When Y2ZnGe2 [P4/mbm] is calculated with r2SCAN meta-GGA, the cell volume per atom is 21 A^3/atom.
When TlUCl5 [C2/c] is calculated with r²SCAN+U, the cell volume per atom is 35 A^3/atom.
When Rb2Cu3RhF12 [R-3m] is calculated with r2SCAN meta-GGA, the cell volume per atom is 15 A^3/atom.
When Pd5Pt5Cu2 [C2/m] is calculated with r2SCAN meta-GGA, the cell volume per atom is 15 A^3/atom.
We ran r2SCAN meta-GGA on Cu5Ge2 [Cmcm] and found that its cell volume per atom is 13 A^3/atom.
We ran r2SCAN meta-GGA on Pd2Zn3 [R-3m] and found that its cell volume per atom is 14 A^3/atom.
We ran r²SCAN+U on Rb2AgCuF6 [Fm-3m] and found that its cell volume per atom is 15 A^3/atom.
When Ca4BiNSe [Cmcm] is calculated with r²SCAN+rVV10, the cell volume per atom is 25 A^3/atom.